Calculated properties

compound  symmetry  case  functional  density of states within about 0.2 eV of the Fermi level [states/eV per atom]
ZrTi2Si2Ge  Cmmm  at 15 GPa  r2SCAN+rVV10  0.453